Computed values

formula  case  functional  remark  result
Cl2 on alpha-cristobalite SiO2(101) bearing 4.9 surface F per nm²  not dissociated, surface concentration 0.61E14 cm-2  r²SCAN+rVV10  -  shortest non-bonded adsorbate Cl to surface Si distance 3.66 Å; largest change in Cl-Cl bond length on adsorption 0.002 Å
SiMe3Cl adsorbed on bare Si(111), with adatoms and rest atoms (2×2)  not dissociated, surface concentration 0.65E14 cm-2  r²SCAN+rVV10  at best metastable, as a reacted form is lower in r2SCAN+rVV10  shortest non-bonded adsorbate Cl to surface Si distance 3.59 Å; largest change in Si-Cl bond length on adsorption 0.017 Å